MoReS2Se2 (P-6m2)
functional: PBE+D3(BJ)
mean density of states in a window of roughly ±0.2 eV centred on E_F: 0.383 states/eV per atom